HgZn$_5$S$_6$ [Pm] | PBE0 | calculated band gap: 3.21 eV
Ge$_3$C(11-20) [P-6m2], 9.0 Å film | DFT-r2SCAN (remark: doubtful: it includes the strain energy of another functional's geometry) | surface energy: -0.05 J/m²
Sn$_2$SbCl(11-20) [R-3m], 6.7 Å film | PET-OMAD-S (machine-learned potential) | surface energy: 0.51 J/m²
Cu$_2$HfSc(110) [P4/mmm], 11.3 Å film | DFT-PBEsol | work function: 3.78 eV